cubic Laves phase SrIr₂
functional: r2SCAN meta-GGA
mean Bader basin volume (Sr): 15.7 Å³
mean Bader basin volume (Ir): 20.7 Å³

Rh₈Sn (I4/mmm)
functional: r2SCAN meta-GGA
mean Bader basin volume (Rh): 14.4 Å³
mean Bader basin volume (Sn): 14.1 Å³

Zr₆RuN (P-1)
functional: r2SCAN meta-GGA
mean Bader basin volume (Zr): 18.8 Å³
mean Bader basin volume (Ru): 30.2 Å³
mean Bader basin volume (N): 12.0 Å³

GaSn₄Se₆ (Cc)
functional: r2SCAN+rVV10
mean Bader basin volume (Ga): 14.1 Å³
mean Bader basin volume (Sn): 26.3 Å³
mean Bader basin volume (Se): 34.2 Å³

Cu₂CoMn₃(PO₄)₆ (P1)
functional: r2SCAN+U
mean Bader basin volume (Cu): 10.4 Å³
mean Bader basin volume (Co): 7.5 Å³
mean Bader basin volume (Mn): 6.9 Å³
mean Bader basin volume (P): 2.8 Å³
mean Bader basin volume (O): 14.6 Å³

RaSe₃ (P-42₁m)
functional: r2SCAN+rVV10
mean Bader basin volume (Ra): 29.9 Å³
mean Bader basin volume (Se): 29.9 Å³

Ca₂Pt₄Zn₃Al (P-4m2)
functional: r2SCAN meta-GGA
mean Bader basin volume (Ca): 13.6 Å³
mean Bader basin volume (Pt): 27.0 Å³
mean Bader basin volume (Zn): 13.8 Å³
mean Bader basin volume (Al): 7.6 Å³

La₄Mg₇Sn₆ (C2/m)
functional: r2SCAN meta-GGA
mean Bader basin volume (La): 26.1 Å³
mean Bader basin volume (Mg): 8.6 Å³
mean Bader basin volume (Sn): 50.8 Å³

Sc₃Pd₂Al₃ (P-62m)
functional: r2SCAN meta-GGA
mean Bader basin volume (Sc): 11.2 Å³
mean Bader basin volume (Pd): 25.2 Å³
mean Bader basin volume (Al): 21.3 Å³

Y₂ScZn₂ (Immm)
functional: r2SCAN meta-GGA
mean Bader basin volume (Y): 20.2 Å³
mean Bader basin volume (Sc): 18.6 Å³
mean Bader basin volume (Zn): 30.9 Å³

Ti₃Cu₄ (I4/mmm)
functional: r2SCAN meta-GGA
mean Bader basin volume (Ti): 11.8 Å³
mean Bader basin volume (Cu): 14.9 Å³

C₁₇H₁₅N₃O₄S (P-1)
functional: r2SCAN+rVV10
mean Bader basin volume (C): 10.2 Å³
mean Bader basin volume (H): 6.3 Å³
mean Bader basin volume (O): 16.8 Å³
mean Bader basin volume (N): 11.7 Å³
mean Bader basin volume (S): 5.9 Å³

KLiNpBr₅ (C2/c)
functional: r2SCAN+U
mean Bader basin volume (K): 23.9 Å³
mean Bader basin volume (Li): 4.0 Å³
mean Bader basin volume (Np): 22.3 Å³
mean Bader basin volume (Br): 45.1 Å³

Fr₂PSe₅ (P-1)
functional: r2SCAN+rVV10
mean Bader basin volume (Fr): 44.1 Å³
mean Bader basin volume (P): 15.4 Å³
mean Bader basin volume (Se): 36.5 Å³

Ag₂GeO₃ (P2₁2₁2₁)
functional: r2SCAN meta-GGA
mean Bader basin volume (Ag): 18.9 Å³
mean Bader basin volume (Ge): 7.8 Å³
mean Bader basin volume (O): 13.4 Å³

AgNb₃O₈ (Cm)
functional: r2SCAN meta-GGA
mean Bader basin volume (Ag): 22.8 Å³
mean Bader basin volume (Nb): 9.7 Å³
mean Bader basin volume (O): 15.0 Å³